Calculated properties

We ran a mean-field microkinetic model on rev-vdW-DF2 (worse than guessing on published processes) on thermal atomic layer deposition of NiSi on the Ni/Si-terminated NiSi(111) surface with sequential pulses of cyclopentadienylnickel nitrosyl and SiH2I2 (doses: 10 Pa for 2 s then 100 Pa for 10 s, with 5 s purges) (remark: this model missed its lab check; the model has no sink for the precursor's carbon, so any that stays limits growth; some by-products' volatility is assumed; saturation is unsure, as dense layers rebuild the surface; no growth of NiSi, with solid Si3N4 favoured; that may be false, as this functional puts deposition too far uphill) and found that its net Ni growth per cycle at 100 °C is 0.018 atoms/nm² and its net Si growth per cycle at 100 °C is 0.0062 atoms/nm².
We ran a mean-field microkinetic model on rev-vdW-DF2 (worse than guessing on published processes) on thermal ALD of Ni on Ni(111) using Ni(CO)4 and H2 (doses: 10 Pa for 2 s then 100 Pa for 10 s, with 5 s purges) (remark: this model missed its lab check; may miss an oxide, with no Hubbard U; the model has no sink for the precursor's carbon, so any that stays limits growth; unlimited, CVD-like growth from an endless supply of gas, with solid C favoured) and found that its net Ni growth per cycle at 200 °C is 2200 atoms/nm² and its net Ni growth per cycle at 300 °C is 120000 atoms/nm².